[HSE06 + Boltzmann transport with a constant mean free path] orthorhombic NaBa2O [Cmme], r2SCAN structure, axes a < c < b (remark: the same calculation in r2SCAN missed its lab check; without dispersion, so weakly bound layers or chains may lie too far apart): Hall carrier density at 295 K from the absolute value of the average Hall coefficient = 4.04 ×10²² cm⁻³, Hall mobility μH at 295 K per nanometer of mean free path = 0.395 cm² V⁻¹ s⁻¹
[r2SCAN + Boltzmann transport with a constant mean free path] tetragonal K2Mg5Sn3 [I4/mmm], r2SCAN structure (remark: this method missed its lab check; the bands' parts of the mean Hall coefficient nearly cancel, so unequal scattering could change even its sign; so anisotropic that a polycrystal's value can lie far from the mean): Hall carrier density at 295 K from the absolute value of the average Hall coefficient = 0.272 ×10²² cm⁻³, Hall mobility μH at 295 K per nanometer of mean free path = 3.31 cm² V⁻¹ s⁻¹
[LAK + Boltzmann transport with a constant mean free path] HfI3 [P63/mcm], r2SCAN structure (remark: the same calculation in r2SCAN missed its lab check; without dispersion, so weakly bound layers or chains may lie too far apart; so anisotropic that a polycrystal's value can lie far from the mean): Hall carrier density at 295 K from the absolute value of the average Hall coefficient = 0.0613 ×10²² cm⁻³
[LAK + Boltzmann transport with a constant mean free path] trigonal PtTe2 [P-3m1], r2SCAN structure (remark: the same calculation in r2SCAN missed its lab check; without dispersion, so weakly bound layers or chains may lie too far apart): Hall carrier density at 295 K from the absolute value of the average Hall coefficient = 0.551 ×10²² cm⁻³, Hall mobility μH at 295 K per nanometer of mean free path = 4.40 cm² V⁻¹ s⁻¹
[HSE06 + Boltzmann transport with a constant mean free path] tetragonal Nb5Se4 [I4/m], r2SCAN structure (remark: the same calculation in r2SCAN missed its lab check): Hall carrier density at 295 K from the absolute value of the average Hall coefficient = 2.51 ×10²² cm⁻³, Hall mobility μH at 295 K per nanometer of mean free path = 1.08 cm² V⁻¹ s⁻¹
[HSE06 + Boltzmann transport with a constant mean free path] Mn5Si3-type Zr5Si3, r2SCAN structure (remark: the same calculation in r2SCAN missed its lab check): Hall carrier density at 295 K from the absolute value of the average Hall coefficient = 1.50 ×10²² cm⁻³, Hall mobility μH at 295 K per nanometer of mean free path = 1.50 cm² V⁻¹ s⁻¹
[HSE06 + Boltzmann transport with a constant mean free path] tetragonal Hf2Ni [I4/mcm], r2SCAN structure (remark: the same calculation in r2SCAN missed its lab check): Hall carrier density at 295 K from the absolute value of the average Hall coefficient = 1.02 ×10²² cm⁻³, Hall mobility μH at 295 K per nanometer of mean free path = 1.87 cm² V⁻¹ s⁻¹
[LAK + Boltzmann transport with a constant mean free path] tetragonal Nb4CoSi [P4/mcc], r2SCAN structure (remark: the same calculation in r2SCAN missed its lab check): Hall carrier density at 295 K from the absolute value of the average Hall coefficient = 3.41 ×10²² cm⁻³, Hall mobility μH at 295 K per nanometer of mean free path = 1.06 cm² V⁻¹ s⁻¹
[PBEsol + Boltzmann transport with a constant mean free path] orthorhombic Ca2Pd2Ag [Immm], r2SCAN structure, axes a < b < c (remark: the same calculation in r2SCAN missed its lab check): Hall carrier density at 295 K from the absolute value of the average Hall coefficient = 2.01 ×10²² cm⁻³, Hall mobility μH at 295 K per nanometer of mean free path = 1.84 cm² V⁻¹ s⁻¹
[r2SCAN + spin-orbit coupling + Boltzmann transport with a constant mean free path] rock-salt LaSe [Fm-3m], r2SCAN structure (remark: the same calculation in r2SCAN missed its lab check; without dispersion, so weakly bound layers or chains may lie too far apart): Hall carrier density at 295 K from the absolute value of the average Hall coefficient = 2.19 ×10²² cm⁻³, Hall mobility μH at 295 K per nanometer of mean free path = 2.31 cm² V⁻¹ s⁻¹
[LAK + Boltzmann transport with a constant mean free path] tetragonal BaAg2Sn2 [I4/mmm], r2SCAN structure (remark: the same calculation in r2SCAN missed its lab check): Hall carrier density at 295 K from the absolute value of the average Hall coefficient = 12.8 ×10²² cm⁻³, Hall mobility μH at 295 K per nanometer of mean free path = 0.293 cm² V⁻¹ s⁻¹
[PBEsol + Boltzmann transport with a constant mean free path] Ti2CS [P63/mmc], r2SCAN structure (remark: the same calculation in r2SCAN missed its lab check): Hall carrier density at 295 K from the absolute value of the average Hall coefficient = 0.385 ×10²² cm⁻³, Hall mobility μH at 295 K per nanometer of mean free path = 5.56 cm² V⁻¹ s⁻¹
[LAK + Boltzmann transport with a constant mean free path] tetragonal Nb5Ni4P4 [I4/m], r2SCAN structure (remark: the same calculation in r2SCAN missed its lab check): Hall carrier density at 295 K from the absolute value of the average Hall coefficient = 2.86 ×10²² cm⁻³, Hall mobility μH at 295 K per nanometer of mean free path = 0.927 cm² V⁻¹ s⁻¹
[r2SCAN + spin-orbit coupling + Boltzmann transport with a constant mean free path] tetragonal BaNi2P2 [I4/mmm], r2SCAN structure (remark: the same calculation in r2SCAN missed its lab check; so anisotropic that a polycrystal's value can lie far from the mean): Hall carrier density at 295 K from the absolute value of the average Hall coefficient = 9.61 ×10²² cm⁻³, Hall mobility μH at 295 K per nanometer of mean free path = 0.613 cm² V⁻¹ s⁻¹
[LAK + Boltzmann transport with a constant mean free path] orthorhombic LuRuB4 [Pbam], r2SCAN structure, axes c < a < b (remark: the same calculation in r2SCAN missed its lab check): Hall carrier density at 295 K from the absolute value of the average Hall coefficient = 0.976 ×10²² cm⁻³, Hall mobility μH at 295 K per nanometer of mean free path = 2.05 cm² V⁻¹ s⁻¹
[LAK + Boltzmann transport with a constant mean free path] antiperovskite Ti3InC [Pm-3m], r2SCAN structure (remark: the same calculation in r2SCAN missed its lab check): Hall carrier density at 295 K from the absolute value of the average Hall coefficient = 2.73 ×10²² cm⁻³, Hall mobility μH at 295 K per nanometer of mean free path = 1.37 cm² V⁻¹ s⁻¹